When Sc3LaB [Pm-3m] is calculated with WC, the bulk modulus is 66 GPa.
We ran PBE+D3(BJ)+SOC on Rb2LiLuCl6 [R-3m] (remark: doubtful: it includes the strain energy of another functional's geometry) and found that its formation energy is -2.23 eV/atom.
We ran mBJ on CaPbTi2O6 [Pmm2] (remark: doubtful) and found that its electron effective mass is 1.15 m_e.
We ran PBE0@PBE on LiNbO3 [C2/m] (uniaxial [010] strain of +1%, laterally clamped) and found that its calculated band gap is 6.33 eV. As measured, unstrained LiNbO3 (R3c) has an optical gap of 3.85 eV (single crystal, congruent composition, absorption edge at 322 nm).
We ran DFT-PBE on PtGeNi2Si4 [P2/m] and found that its density is 6.979 g/cm³, its mean distance to the nearest neighbour is 2.356 Å, its lattice constant a is 4.965 Å, its lattice constant b is 3.638 Å, its lattice constant c is 6.555 Å and its β of the conventional cell is 91.75 °.
We ran PET-OMat-S (machine-learned potential) on TiGa2AlP4 [Pm] (remark: without LO-TO splitting) and found that its highest zone-center phonon is 418 cm-1.
When Yb2Ti2O7 [Fd-3m] is calculated with DFT-PBEsol, the electron effective mass is 0.99 m_e.
When SnWO5 [Cc] (-3% uniaxial strain along [010], other dimensions held) is calculated with DFT-r2SCAN, the uniaxial stress, positive in tension is -5.987 GPa.
When NbP [I41md] is calculated with DFT (LDA), the volume is 15.5 Å³/atom.
We ran MACE-MPA-0 (machine-learned potential) on LuSbO3 [R-3] and found that its lowest optical phonon at the zone centre (negative if imaginary) is 105.5 cm⁻¹.
We ran GFN1-xTB (tight binding) on NbW3S7Se [P3m1] (uniaxial [11-20] strain of +1.6%) and found that its volume is 17.3 Å³/atom.
We ran RPBE on Fe5Si3 [P63/mcm] (+2% biaxial strain in the (0001) plane) and found that its density of states within about 0.4 eV of the Fermi level is 0.839 states/eV per atom, its spin polarisation near the Fermi level is -56.96 % and its largest spin moment on one atom is 1.958 μB. Experiment gives unstrained Fe5Si3 (D8_8 (Mn5Si3 type), P63/mcm) an ordered moment of 1.05 μB (for Fe, 0 K, 4d site).